DFT results

DFT-r2SCAN run on amorphous In-Zn oxide (In:Zn = 1:3), O atom (bonded to 3 In and 1 Zn; 3.19 Å from the defect) at an O vacancy (charge +2; the missing O was bonded to 2 In and 2 Zn; nearest metals In at 2.1 Å, Zn at 2.6 Å, Zn at 2.6 Å, In at 2.7 Å and Zn at 3.2 Å) (remark: such values missed their lab check; a learned potential made the glass; includes a lasting rearrangement of the glass) finished: C_Q(¹⁷O) = 3.75 MHz, quadrupolar asymmetry parameter η_Q = 0.17